Computed values

[DFT (r2SCAN)] alpha-quartz silica, P-N pair (P_Si–N_O), minimum-energy configuration at every charge state (remark: not checked against measurements): relaxation volume (charge +1, Fermi level at the valence band top) = -7.5 Å³, relaxation volume (charge +1, Fermi level at the conduction band bottom) = 7.4 Å³
[PBEsol ΔSCF on r2SCAN+rVV10 geometries] bare amorphous InGaZnO4, surface O atom (bonded to Ga and In, and to Si of the adsorbate; 0.1 Å below the adsorbate-free surface's top heavy atom) beside intact adsorbed Si2Cl6, coverage 0.86 per nm² (remark: its lab check passed, but had no case like this; one small patch, and a learned potential made the glass; at best metastable, as a reacted form is lower): core-level O 1s binding energy (from the vacuum level of the adsorbate-free surface, calibrated to one measured line) = 537.69 eV, core-level O 1s binding-energy shift (relative to the substrate's own line) = 1.60 eV
[RPBE//rev-vdW-DF2] N2 on EtCp-precovered Ru(0001) (1.9 EtCp/nm²), surface cell area 1.59 nm² (remark: the same calculation in rev-vdW-DF2 missed its lab check on clean surfaces): adsorption energy (negative if bound) = -0.17 eV
[rev-vdW-DF2] (-111) facet of monoclinic HfO2 hydroxylated to 2.3 terminal and 2.3 bridging OH sites per nm², band of the torsion of OH bonded to Hf (mixed with the motion of the slab's own bonds; one mode per cell) at the reacting site before the step O-H* + Hf(OMe)4 → O-Hf(OMe)3* + MeOH, cell area 1.3 nm² (remark: such values missed their lab check in r2SCAN+rVV10; less sure, as it couples to atoms that were held): harmonic wavenumber = 544 cm-1